trigonal BaCr(PO4)2 [#147] by r²SCAN+U -> VB effective density of states at 300 K 5.4e+20 per cm³, separation of the two highest valence bands in the VBM spin channel 0.00 eV, energy separation between the spin-up and spin-down valence-band maxima 0.44 eV
Ti6RuAl [C2/m] by r2SCAN meta-GGA -> abs(CQ) for Al 1.78 MHz, highest zero-field quadrupole resonance frequency of the Al nuclei 0.472 MHz
Na2SrWF8 [Pmmm] by r²SCAN+U -> magnetization M 0.2 μ_B/atom
orthorhombic CsCo2PaO6 [#63] by r²SCAN+U -> mean atoms-in-molecules (AIM) basin volume for Cs 38.7 Å³, mean atoms-in-molecules (AIM) basin volume for Co 10.8 Å³, mean atoms-in-molecules (AIM) basin volume for Pa 16.0 Å³, mean atoms-in-molecules (AIM) basin volume for O 17.1 Å³